First-principles data

Within HSE03+SOC, Pd5Ag2Te in I4mm is found to have a calculated energy band gap of 0.00 eV.